First-principles data

crystal & case & theory & remark & result \\
\hline
SiO2-covered Si(001) (model #3) & Si atom (bonded to 1 F at 1.61 Å and 3 Si at 2.33 to 2.35 Å; bonded to the added F; 1.0 Å into the Si from the interface) at a Si dangling bond (backed by three Si, a model of the Pb1 centre) with added F (charge 0; 0.2 Å into the Si from the interface) in a stack & HSE06 ΔSCF & atoms' shifts narrowly missed their lab check; one small model of the interface; the frozen core made Si's shifts 12% too large in test molecules & core-level Si 2p binding-energy shift (relative to the same atom without the defect) 1.10 eV \\
amorphous In-Ga-Zn oxide (In:Ga:Zn = 2:1:1) & O atom (bonded to 1 Ga and 3 Zn at 1.88 to 2.09 Å), defect-free, quenched sample 3 & LAK on r2SCAN geometries & such values missed their lab check; a learned potential made the glass & quadrupole coupling C_Q of ¹⁷O 3.59 MHz \\
heavily phosphorus-doped Si3Ge (P-4m2, doping concentration 7.5 × 10²⁰ cm⁻³, 6.25% of the Ge sublattice) & periodically doped ordered alloy, neutral impurities, r2SCAN cell parameters from before doping, excluding SOC & TASK on r2SCAN geometries & the same calculation in HSE06 missed its lab check & optical effective mass (undoped host with as many electrons in rigid bands) 0.433 m_e; unscreened plasma energy (undoped host with as many electrons in rigid bands) 1.55 eV \\
bare Ru(0001) & F atom (bonded to C) of intact adsorbed CF2, coverage 0.99 per nm² & r2SCAN ΔSCF on r2SCAN+rVV10 geometries & not checked against measurements & core-level F 1s binding-energy shift (relative to F bonded to C in gaseous CF2, after adding the adsorbate-free surface's work function) -4.92 eV; initial-state part of the F 1s shift (relative to F bonded to C in gaseous CF2, after adding the adsorbate-free surface's work function) -1.25 eV; final-state (screening) part of the F 1s shift (relative to F bonded to C in gaseous CF2, after adding the adsorbate-free surface's work function) -3.67 eV \\
gaseous InH2Me⁻ & doublet, anion of: dihydrido(methyl)indium & ωB97X-D3(BJ) & - & Hirshfeld charge on the In atom -0.15 e; Hirshfeld charge on each lone H on the central In -0.24 e; Hirshfeld charge on the methyl ligand -0.37 e; Hirshfeld spin population on the In atom 0.81; Hirshfeld spin population on each lone H on the central In 0.05; Hirshfeld spin population on the methyl ligand 0.09 \\
interstitial F at the Σ11 (113)[1-10] symmetric tilt grain boundary in fluorite NiSi2 & one solute atom per 0.72 nm² & r2SCAN & not checked against measurements & segregation energy from an interstitial site in bulk NiSi2 (negative if bound) (most stable site) -2.34 eV \\
a-In-Ga-O (cation ratio In:Ga = 1:1) & O atom (bonded to 1 In and 2 Ga; 3.88 Å from the defect) at interstitial H (charge +1; as a hydroxyl; nearest metals Ga at 2.4 Å, In at 2.7 Å, Ga at 2.8 Å, In at 2.9 Å and In at 3.1 Å) & HSE06 on r2SCAN geometries & such values missed their lab check; a learned potential made the glass; includes a lasting rearrangement of the glass & quadrupole coupling C_Q of ¹⁷O 6.43 MHz \\
near-interface Si dangling-bond defect backed by one N and two C at nitrided SiO2 on 4H-SiC(11-20) & 0.6 Å into the 4H-SiC from interface 2, total charge 0, reaction: Si• + HF → Si-F + H & r2SCAN & one path at one site in one model; only H's modes are counted; not checked against measurements & zero-point correction to the forward barrier (with hydrogen) -0.142 eV; zero-point correction to the forward barrier (with deuterium) -0.101 eV; zero-point correction to the reverse barrier (with hydrogen) 0.061 eV; zero-point correction to the reverse barrier (with deuterium) 0.043 eV; zero-point correction to the reaction energy (with hydrogen) -0.204 eV; zero-point correction to the reaction energy (with deuterium) -0.144 eV \\
Al(CH3)2ClI_ad → Al(CH3)2I_ad + Cl_ad on Al-terminated γ-TiAl (110) & - & rev-vdW-DF2 & this method missed its lab check; a lower path, on which other bonds change too, may exist; a reactant or product has no intact minimum; further bonds break past the saddle & activation barrier from the adsorbed reactant 0.83 eV \\
N2 adsorbed on Mo(110) & - & rev-vdW-DF2 & - & shortest bond from adsorbate N to surface Mo 2.06 Å; N-N bond length within the adsorbate 1.31 Å \\
Sr adatom on porous free-standing graphene lacking one six-atom ring, with 6 in-plane O atoms taking the place of the rim atoms & initial adsorption site, periodic layer of 66 atoms per supercell & r2SCAN+rVV10 & - & work function (on the atom's side) 3.11 eV \\
SiI4 adsorbed on bare α-Al2O3(0001) & coverage 0.73 per nm², intact & r2SCAN+rVV10 & at best metastable, as a reacted form is lower in r2SCAN+rVV10 & deformation energy of the surface 0.14 eV; deformation energy of the adsorbate 0.05 eV; interaction energy of the deformed adsorbate and surface -1.25 eV; nonlocal dispersion term of the adsorption energy -0.51 eV; zero-point energy change on adsorption 0.01 eV; highest harmonic wavenumber of the adsorbate 400 cm-1 \\